Calculated properties

When the band of the Si-O stretch of OH bonded to Si (mixed with the motion of the slab's own bonds; the lower in wavenumber of 2 such; 2 modes per cell) at the reacting site after the step O-H* + SiH3(NiPr2) → O-SiH3* + HNiPr2 on SiO2 (amorphous, surface OH: 4.1 nm⁻²) (1.5 nm² cell) is calculated with r2SCAN+rVV10 (remark: one small patch, and a learned potential made the glass; the product may have lower forms), the average length of the stretching bonds is 1.628 angstrom, the Cartesian IFC between the bonded atoms in the bond direction is 26.1 eV/Å² and the weight of the assigned motion in the band is 65 %.
We ran DFT (PBEsol) on the band of the symmetric N-C stretch of CH3 bonded to N (mixed with the rock of CH3 bonded to N; one mode per cell) at the reacting site after the step Si-H* + Mo(NtBu)2(NMe2)2 → Si-Mo(NtBu)2(NMe2)* + HNMe2 on H/Si(100)-(2×1) at 1 ML coverage (one H on each dimerized Si) (1.2 nm² cell) (remark: the product may have lower forms) and found that its average length of the stretching bonds is 1.450 angstrom.
When the band of the N-H stretch of hydrogen-bonded NH2 bonded to Hf and Si (one mode per cell) at the reacting site before the step N-HfCl3* + NH3 → N-HfCl2(NH2)* + HCl (earlier: HfCl4 binds at N-H and loses Cl as HCl) on β-Si3N4(0001) with 6.0 NH2 and 6.0 NH per nm² (1.5 nm² cell) is calculated with rev-vdW-DF2, the average length of the stretching bonds is 1.036 angstrom.
We ran rev-vdW-DF2 on the band of the Hf-O stretch of O bonded to Hf and Si (mixed with the antisymmetric Hf-O stretch of O bonded to three Hf and Si; one mode per cell) at the reacting site after the step O-H* + SiCl4 → O-SiCl3* + HCl on OH-covered monoclinic HfO2(-111) (2.3 terminal OH nm⁻², 2.3 bridging OH nm⁻²) (1.3 nm² cell) (remark: the product may have lower forms) and found that its average length of the stretching bonds is 2.068 angstrom.